Task: estimate the PET-OMat-S (machine-learned potential) result for Cd1 Pd2 (#2).
Answer: mean atomic volume 16.8 Å^3/atom

Task: estimate the BEEF-vdW result for a (110) film of TiV5 (about 14 Å thick ({211} on the underlying cubic axes), with Nb for the outermost V).
Answer: electronic density of states near the Fermi level (within about 0.2 eV) 1.470 states/eV per atom

Q: What does TM give for the (110) surface of AgTeI (C2/m) (11.7 Å film) (remark: doubtful: it includes the strain energy of another functional's geometry)?
A: The surface formation energy is 0.36 J/m².

Q: What does r2SCAN+rVV10 give for Pb substituting for In in In2Si2O7 (Fd-3m) (1 in 8) (remark: doubtful: the moment doesn't fit the electron count, so bands are partly filled on this k-mesh)?
A: The total spin moment per cell is 0.779 Bohr magnetons and the largest atomic spin magnetic moment is 0.178 Bohr magnetons.

Task: estimate the DFT (PBEsol) result for Al1 O3 Sn1 (#162).
Answer: stiffness matrix element C13 54.18 GPa, stiffness matrix element C33 158.7 GPa, stiffness matrix element C44 23.86 GPa, polycrystalline Poisson's ratio ν (Hill average) 0.314, longitudinal sound velocity v_l (polycrystalline) 6.055 km s⁻¹ and transverse elastic wave velocity in the polycrystal 3.153 km s⁻¹

Task: estimate the DFT (r2SCAN) result for Li4 S1 Se1 (#123).
Answer: mean atomic volume 16.5 Å^3/atom

Q: What does r2SCAN+SOC give for a neutral Y vacancy in Ca3Y (P4/nmm) (32-atom cell)?
A: The electronic density of states near the Fermi level (within about 0.4 eV) is 1.199 states/eV per atom.

Q: What does DFT (r2SCAN) give for a (0001) film of Fe2Al (about 10 Å thick ({111} on the underlying cubic axes), with Cr for the outermost Fe)?
A: The electronic density of states near the Fermi level (within about 0.2 eV) is 0.591 states/eV per atom, the spin polarization near the Fermi level is -16.19 % and the largest atomic spin magnetic moment is 3.824 Bohr magnetons.